[PBEsol ΔSCF on r2SCAN+rVV10 geometries] hydroxyl-covered (0001) face of alpha-Al2O3 bearing 15.3 bridged OH groups per square nanometre, Al atom (bonded to 3 O, and to O of the surface) of intact adsorbed Al(OiPr)3, θ = 0.73 nm⁻² (remark: not checked against measurements): core-level Al 2p3/2 binding-energy shift (relative to Al bonded to 3 O in gaseous Al(OiPr)3) = -1.63 eV
[HSE06 ΔSCF on r2SCAN+rVV10 geometries] F-covered AlN(0001) (3 F per 4 topmost Al), surface Al atom (bonded to 3 N and F; 1.8 Å below the adsorbate-free surface's top heavy atom) beside intact adsorbed pyridine, θ = 1.00 nm⁻² (remark: its lab check passed, but had no case like this; the slab has an unscreened polarization field; the slab's own field lowers the top's lines by roughly 0.55 eV against the substrate's; a bond of the surface opens): Al 2p3/2 binding energy shift relative to the substrate peak = 0.80 eV